Fe4Ac3LaO12 (Pm) / r2SCAN linear response, Monte Carlo / Néel temperature by linear response: 695 K